Computed values

[transition-state theory on ωB97M-V//r²SCAN+rVV10] α-cristobalite SiO2(101) with 4.9 Q³ silanols per nm², tricarbonyl(trimethylenemethane)ruthenium adsorbed on a full inhibitor layer of (dimethylamino)trimethylsilane (bound by SiMe3(NMe2) + H* → SiC3H9* + C2H7N; 2.5 per nm²), 1.63 nm² surface unit cell (remark: not checked against measurements; with estimated vibrations): log10 k_des (k_des in s⁻¹) for desorption of the intact molecule at 150 °C = 12.7